{"formula": "magnesium thallium manganese fluoride MgTl₂MnF₆", "sg": "Fm-3m, No. 225", "xc": "PBEsol+DMFT", "maximum long-time d-shell magnetic moment in the paramagnetic phase [μB]": 4.914, "largest equal-time local magnetic moment of any d shell [μB]": 4.923}
{"formula": "Ru-Pt-Al compound RuPtAl₂", "sg": "P4/mmm, No. 123", "case": "platinum-site gold (Au_Pt), 1/8 substitution", "xc": "r2SCAN meta-GGA", "lattice parameter along the a axis [angstrom]": 4.179, "c-axis lattice parameter [angstrom]": 3.135, "mean distance between the dopant and its 8 nearest neighbours [angstrom]": 2.653, "relative change in volume per atom [%]": 0.625}
{"formula": "Zr2CoGa3", "case": "(10-10) film, about 9 Å thick (on the ordered crystal's own axes), with Si for the outermost Ga", "xc": "HSE06 hybrid DFT", "calculated energy band gap [eV]": 0.00}
{"formula": "Pd₄SeS₇", "sg": "R3, No. 146", "xc": "r2SCAN meta-GGA", "enthalpy of formation [eV per atom]": -0.28}
{"formula": "gold oxide AuO", "sg": "C2/c, No. 15", "case": "neutral gold vacancy (V_Au) (next to 4 O), 32-atom supercell", "xc": "AM05", "density of states N(E) averaged over approximately E_F ± 0.4 eV [states/eV per atom]": 0.333}
{"formula": "MoRh2", "sg": "P21/m", "xc": "BLYP", "density of states N(E) averaged over approximately E_F ± 0.4 eV [states/eV per atom]": 0.810}
{"formula": "Y₃GeC", "sg": "Cmcm, No. 63", "case": "(100)-oriented surface, t_film = 3.7 Å", "xc": "DFT-LDA", "remark": "doubtful: the cells may differ in a second way, such as a distortion that only some of them made, so their differences needn't come from the stated change", "WF [eV]": 1.55}
{"formula": "Hf-Ir-Rh-Ni compound HfIrRhNi", "sg": "Pmmm, No. 47", "case": "neutral nickel antisite on the iridium site (Ni_Ir), 32-atom supercell, referenced to the pure elements", "xc": "HSE06 hybrid DFT", "remark": "doubtful: it includes the strain energy of another functional's geometry", "energy of formation [eV]": 0.47}